Simulation summary

## Al3NPAs (space group No. 44), at p = 7.5 GPa
r2SCAN results
remark: without LO-TO splitting
highest-frequency Γ mode without LO–TO splitting: 561 cm-1

## Zn2InBaGe (space group No. 44)
AM05 results
density of states N(E) averaged over approximately E_F ± 0.2 eV: 0.266 states/eV per atom

## Ca2SrBaP2O (space group No. 107)
r2SCAN results
formation energy per atom: -1.9 eV atom⁻¹

## GaIn5N6 (space group No. 10)
BLYP results
density of states N(E) averaged over approximately E_F ± 0.4 eV: 0.166 states/eV per atom

## Mo2SrO4 (space group No. 141)
HSE06 results
magnetic moment: 0.0 μ_B/atom

## Sn2HfSe6 (space group No. 148), uniaxially strained by +3.6% along [11-20], zero transverse strain
r²SCAN+D3(BJ) results
frequency of the lowest Γ-point optical mode (negative values denote imaginary frequencies): 26.08 cm-1

## In2SiO5 (space group Cmcm)
PBEsol results
harmonic mean of the directional hole effective masses: 1.648 m_0

## ordered InP0.5As0.5 (space group No. 31)
r2SCAN results
computed VBM–CBM gap: 0.5 eV